Computed values

## tetragonal Th2N2S in I4/mmm, no. 139
PBEsol results
remark: doubtful: two programs disagree under PBEsol
birefringence Δn (ne − no): -0.198

## cubic Na3PSe4 in I-43m, no. 217
PBEsol results
birefringence Δn (ne − no): 0.000

## cubic Cs2PbGeI6 in Fm-3m, no. 225
PBEsol results
birefringence Δn (ne − no): 0.000

## cubic Na3SbSe4 in I-43m
PBEsol results
birefringence Δn (ne − no): 0.000

## cubic BaO in Fm-3m, no. 225, in the unit cell of SrO
PBEsol results
birefringence Δn (ne − no): 0.000

## zinc-blende InP
PBE+D3 results
birefringence Δn (ne − no): 0.000

## tetragonal PbTiO3 in P4mm, -1% biaxial strain in the (001) plane
PBEsol results
remark: doubtful
birefringence Δn (ne − no): -0.107

## cubic Ca3AsI3 in Pm-3m, no. 221
LDA results
birefringence Δn (ne − no): 0.000
minimum optical phonon frequency ω_min at the Γ point (imaginary modes negative): 23.73 cm⁻¹

## alpha-cristobalite-like CO2 in P41212, no. 92, biaxially strained by -3.6% in the (001) plane
PBEsol results
remark: doubtful
birefringence Δn (ne − no): 0.046

## tetragonal SrHBr in P4/nmm, no. 129, in the unit cell of SrHI
PBE+D3(BJ) results
remark: doubtful
birefringence Δn (ne − no): -0.051

## trigonal Sc3InGa2N6 in P3m1, no. 156
PBEsol results
remark: doubtful: two programs disagree under PBEsol
birefringence Δn (ne − no): -0.050

## layered hexagonal AlN, under uniaxial strain of -1.2% in the [0001] direction
PBE results
remark: doubtful
birefringence Δn (ne − no): 0.094

## rhombohedral Li2ZrTeO6 in R3, no. 146, biaxially strained by -0.8% in the (0001) plane
PBE results
remark: doubtful
birefringence Δn (ne − no): 0.063

## cubic Rb2SnBr6
PBEsol results
birefringence Δn (ne − no): 0.000

## cubic Sr3NCl3 in Pm-3m, no. 221
PBE+D3 results
birefringence Δn (ne − no): 0.000

## rhombohedral MgSiN2 in R-3m, no. 166
PBEsol results
remark: doubtful
birefringence Δn (ne − no): -0.066

## zinc-blende AgBr
PBE results
birefringence Δn (ne − no): 0.000

## γ-CuI in F-43m, no. 216
PBEsol results
birefringence Δn (ne − no): 0.000

## cubic ordered CdSe0.25S0.75 in P-43m, no. 215
PBEsol+D3(BJ) results
birefringence Δn (ne − no): 0.000

## Cd3ZnSe4 in P-43m, on the lattice of Cd3ZnS4
PBE results
birefringence Δn (ne − no): 0.000

## rhombohedral ordered Sc0.5In0.5N in R-3m, no. 166, biaxially strained by +1.6% in the (0001) plane
PBEsol results
remark: doubtful
birefringence Δn (ne − no): -0.124

## cubic ZnTe
PBEsol results
birefringence Δn (ne − no): 0.000

## trigonal Mg2ZnO3 in P-3m1, no. 164, under uniaxial strain of -2.4% in the [0001] direction
PBE results
remark: doubtful
birefringence Δn (ne − no): -0.034

## tetragonal MgTiO3 in P4mm, no. 99
r2SCAN results
remark: doubtful: two programs disagree under PBEsol
birefringence Δn (ne − no): -0.052